At the r²SCAN level, a solid solution of cadmium in copper shows a d(SFE)/dc of -2.65 mJ/m² per at.%, a SFE of the pure metal of 51.1 mJ/m² and a volume change per dissolved impurity atom of 8.48 Å³.